Simulation summary

HSE06 predicts that the (100) surface of MgLaPdSi2 (I-4m2) (10.4 Å film) has a work function of 3.76 eV.
PBEsol gives a (11-20) film of CoNiCu3 (about 7 Å thick) a work function of 4.50 eV.
r²SCAN gives a (100)-oriented Fe₇Ni₃ surface (#12) (6.3 Å thin film) a work function of 4.20 eV.
HSE06 predicts that the (110) surface of MoRhPt (I4mm) (5.8 Å film) has a work function of 4.92 eV.
HSE12s predicts that a film with its surfaces parallel to the (001) planes of Mg₂Pd₂Ga₃ (film thickness ~12 Å, plane indexed on the ordered lattice, In replacing the outermost Ga atoms) has a work function of 3.93 eV.
HSE12s gives a (101)-oriented Sc₂Cu₂Sn surface (#127) (9.3 Å thin film) a work function of 3.41 eV.
PBEsol gives a (101̄0)-oriented CoPdSn₂ surface (#164) (6.8 Å thin film) a work function of 4.20 eV.
PBEsol predicts that a (100)-oriented Sc₂Au₂Zn₃ surface (#12) (8.8 Å thin film) has a work function of 3.72 eV.
HSEsol predicts that a (110) film of MnFe2PdNi2 (about 7 Å thick (on the ordered crystal's own axes), with Co for the outermost Mn) has a work function of 4.38 eV.
HSE06 predicts that the (010) surface of MnFe4Ni (Amm2) (8.5 Å film) (remark: doubtful) has a work function of 3.44 eV.
r²SCAN gives the (110) surface of TaAs2 (I4/mmm) (9.6 Å film) a work function of 4.25 eV.
PBEsol predicts that a (010)-oriented IrPtGe₂ surface (#11) (7.4 Å thin film) has a work function of 4.80 eV.
HSE12s gives a (110)-oriented Zr₂PdAl surface (#123) (10.6 Å thin film) a work function of 3.84 eV.
PBEsol predicts that a (112̄0)-oriented CoCu₅Al surface (#160) (6.4 Å thin film) has a work function of 4.45 eV.
PBEsol gives a (112̄0)-oriented Sc₄Ru₂PdGa surface (#166) (9.1 Å thin film) a work function of 3.80 eV.
r²SCAN predicts that a (100)-oriented Sr₈Ag surface (#139) (13.7 Å thin film) has a work function of 2.57 eV.